Calculated properties

| Formula | Space group | Theory | Remark | Result |
|---|---|---|---|---|
| Li2Ca6Sc4O11 | P-3m1 | r²SCAN | the magnetic order is undecided | largest atomic moment 0.10 μB; magnetisation 0.04 T; size of the spin polarisation at Fermi level 12 % |
| Heusler Fe2TiSn | Fm-3m | r²SCAN+rVV10 | - | largest atomic moment 0.96 μB; magnetisation 0.00 T; size of the spin polarisation at Fermi level 0.00 % |
| RbKFe2Si2O8 | P21 | r²SCAN+U+rVV10 | - | largest atomic moment 3.81 μB; magnetisation 0.00 T; lead of parallel spins over the best other order -6.8 meV per magnetic atom |
| NiSeO₄ | Cmcm | r²SCAN+U | - | largest atomic moment 1.72 μB; magnetisation 0.00 T; lead of parallel spins over the best other order -12 meV per magnetic atom |